First-principles data

crystal & symmetry & method & result \\
\hline
Zn2Cu2Ca3As4 & P-3m1 & r²SCAN & pressure coefficient of the band gap dE_g/dP 20.6 meV/GPa; calculated slope of Eg versus the natural logarithm of volume -1.37 eV; calculated logarithmic volume derivative of the minimum direct bandgap -1.36 eV; bulk modulus 66.7 GPa \\
BiPtSr & P-6m2 & r2SCAN+rVV10 & Re(ε) at 633 nm 3.5; imaginary part of the relative permittivity at 633 nm 7.2 \\